Calculations on CsNa₃S₂ [P4̄m2, tetragonal] with HSE yield an average electron effective mass of 0.33 m_e.

Calculations on Fe₂Cr₃O₁₂ [P2₁/c, monoclinic] with GGA-PBEsol (remark: not the ground state) yield an atomic volume of 14.5 Å³ per atom.